{"formula": "ordered In0.25Al0.75P", "sg": "P-43m", "case": "Ta_In, ordered phase of the alloy, optimal growth conditions for incorporation, chemical potentials of -1.29 eV (Ta) and 0 eV (In) relative to their elemental references", "xc": "r2SCAN with HSE06 band edges", "remark": "not checked against measurements", "ΔEf(q = +2) with the Fermi energy at the VBM [eV]": 1.03, "ΔEf(q = +1) with the Fermi energy at the VBM [eV]": 1.79, "ΔEf(q = 0) with the Fermi energy at the VBM [eV]": 3.09, "ΔEf(q = -1) with the Fermi energy at the VBM [eV]": 5.61, "ΔEf(q = -2) with the Fermi energy at the VBM [eV]": 8.56, "formation energy ΔEf with the Fermi level at the center of the bandgap [eV]": 2.99}
{"formula": "rutile SnO2", "case": "N_O, at the chemical-potential limit giving the lowest formation energy, Δμ(N) = -1.03 eV, Δμ(O) = -2.81 eV (elemental references)", "xc": "r2SCAN with HSE06 band edges", "remark": "not checked against measurements", "ΔEf(q = +3) with the Fermi energy at the VBM [eV]": 1.15, "ΔEf(q = +2) with the Fermi energy at the VBM [eV]": 1.75}
{"formula": "GaAl3P4", "sg": "P-43m", "case": "Bi on Ga's site, an ordered alloy, in the growth that favours it most, with chemical potentials relative to the elements of 0 eV for Bi and -1.05 eV for Ga", "xc": "r2SCAN with HSE06 band edges", "remark": "not checked against measurements", "ΔEf(q = +2) with the Fermi energy at the VBM [eV]": -0.01, "ΔEf(q = +1) with the Fermi energy at the VBM [eV]": 0.56, "ΔEf(q = 0) with the Fermi energy at the VBM [eV]": 1.75, "ΔEf(q = -2) with the Fermi energy at the VBM [eV]": 7.01, "formation energy ΔEf with the Fermi level at the center of the bandgap [eV]": 1.72}
{"formula": "cubic Sc2O3", "sg": "Ia-3", "case": "Ta_i, chemical potentials referenced to the elemental phases", "xc": "hybrid DFT (HSE06)", "remark": "a lower state may be missing; an unsure finite-size correction; a hybrid suits this metal reservoir poorly; not checked against measurements", "ΔEf(q = +5) with the Fermi energy at the VBM [eV]": -11.45}
{"formula": "HfZrO4", "sg": "P-1", "case": "Fe on Zr's site, an ordered alloy, in the growth that favours it most, with chemical potentials relative to the elements of -2.59 eV for Fe and -9.04 eV for Zr", "xc": "r2SCAN with HSE06 band edges", "remark": "not checked against measurements", "ΔEf(q = +1) with the Fermi energy at the VBM [eV]": 1.08, "ΔEf(q = 0) with the Fermi energy at the VBM [eV]": 2.14, "ΔEf(q = -1) with the Fermi energy at the VBM [eV]": 3.35, "ΔEf(q = -2) with the Fermi energy at the VBM [eV]": 7.06, "formation energy ΔEf with the Fermi level at the center of the bandgap [eV]": 0.66}
{"formula": "orthorhombic Ta2Bi2SrO9", "sg": "Cmc21", "case": "Li_i, under the most favourable growth conditions for the dopant, Δμ_Li = -2.27 eV relative to the elemental phase", "xc": "r2SCAN with HSE06 band edges + a hydrogenic model with r2SCAN's band mass", "remark": "a lower state may be missing; not checked against measurements", "ΔEf(q = 0) with the Fermi energy at the VBM [eV]": 2.11}
{"formula": "ordered Ga0.125Al0.875N", "sg": "Cm", "case": "Pd_Ga, ordered phase of the alloy, optimal growth conditions for incorporation, chemical potentials of -1.05 eV (Pd) and -0.27 eV (Ga) relative to their elemental references", "xc": "r2SCAN with HSE06 band edges", "remark": "an unsure finite-size correction; not checked against measurements", "ΔEf(q = -3) with the Fermi energy at the VBM [eV]": 17.08}
{"formula": "rhombohedral Sb2Te3", "case": "K_Sb, at the chemical-potential limit giving the lowest formation energy, Δμ(K) = -2.08 eV, Δμ(Sb) = -0.27 eV (elemental references)", "xc": "r2SCAN+rVV10 with HSE06 band edges + a hydrogenic model with r2SCAN's band mass", "remark": "an unsure finite-size correction; not checked against measurements", "ΔEf(q = 0) with the Fermi energy at the VBM [eV]": 0.66, "ΔEf(q = -1) with the Fermi energy at the VBM [eV]": 0.66}
{"formula": "tetragonal perovskite TiBaO3", "case": "Gd_Ba, at the chemical-potential limit giving the lowest formation energy, Δμ(Gd) = -1.69 eV, Δμ(Ba) = -1.16 eV (elemental references)", "xc": "r2SCAN with HSE06 band edges", "remark": "the perfect host is probably unstable at 0 K; the guest's 4f shell is frozen; not checked against measurements", "ΔEf(q = +1) with the Fermi energy at the VBM [eV]": -3.13, "formation energy ΔEf with the Fermi level at the center of the bandgap [eV]": -1.48}
{"formula": "ordered In0.125Al0.875N", "sg": "Cm", "case": "B_N, ordered alloy, substitution at a 2a site surrounded by 4 aluminum atoms on average 1.94 Å away, with boron and nitrogen chemical potentials of -2.55 and -0.2 eV referenced to the pure elements", "xc": "r2SCAN with HSE06 band edges", "remark": "an unsure finite-size correction; not checked against measurements", "ΔEf(q = +6) with the Fermi energy at the VBM [eV]": 2.62, "ΔEf(q = +5) with the Fermi energy at the VBM [eV]": 3.12}
{"formula": "Ga3AlP4", "sg": "P-43m", "case": "vanadium (V, which isn't a vacancy) on Ga's site, an ordered alloy, in the growth that favours it most, with chemical potentials relative to the elements of -1.02 eV for V and -0.22 eV for Ga", "xc": "r2SCAN with HSE06 band edges", "remark": "the defect may not keep this charge in a larger cell; not checked against measurements", "ΔEf(q = +2) with the Fermi energy at the VBM [eV]": 1.71}
{"formula": "anatase TiO2", "sg": "I41/amd", "case": "Co_Ti, at the chemical-potential limit giving the lowest formation energy, Δμ(Co) = -1.77 eV, Δμ(Ti) = -7.8 eV (elemental references)", "xc": "r2SCAN with HSE06 band edges", "remark": "not checked against measurements", "ΔEf(q = +4) with the Fermi energy at the VBM [eV]": -1.58, "ΔEf(q = +3) with the Fermi energy at the VBM [eV]": -0.53, "ΔEf(q = +2) with the Fermi energy at the VBM [eV]": 0.20, "ΔEf(q = +1) with the Fermi energy at the VBM [eV]": 0.88, "ΔEf(q = 0) with the Fermi energy at the VBM [eV]": 1.90, "ΔEf(q = -2) with the Fermi energy at the VBM [eV]": 6.12}
{"formula": "cubic BAs", "sg": "F-43m", "case": "interstitial Pd, in the growth that favours it most, with chemical potentials relative to the elements of -1.03 eV for Pd", "xc": "r2SCAN with HSE06 band edges", "remark": "a lower state may be missing; not checked against measurements", "ΔEf(q = 0) with the Fermi energy at the VBM [eV]": 5.54, "formation energy ΔEf with the Fermi level at the center of the bandgap [eV]": 5.54}